formula  symmetry  functional  result
Ga4Y3La  No. 123  r²SCAN  formation energy -0.63 eV per atom
AlPd4Y5  No. 123  r²SCAN  ρλ product along the least favorable axis 22.0 ×10⁻¹⁶ Ω m²
ZrPo  No. 194  r²SCAN  zirconium electric field gradient (Vzz) 0.68 ×10²¹ V/m²; EFG asymmetry parameter η at the Zr site 0.00; abs(CQ) for Zr 2.91 MHz; maximum zirconium nuclear quadrupole resonance (NQR) frequency 0.874 MHz; polonium electric field gradient (Vzz) 16.8 ×10²¹ V/m²; EFG asymmetry parameter η at the Po site 0.00
Mn2LiNa3O6  No. 12  HSE  computed minimum direct energy gap 3.87 eV